1. bcc Mo symmetric tilt Σ9 (114)/[1-10] GB with Ir solute, substituting for Mo 1.3 Å from the boundary plane, one solute atom per 0.84 nm²: r²SCAN (remark: this method missed its lab check) dopant or impurity segregation energy, bulk Mo substitutional site as zero (negative if trapped) -0.99 eV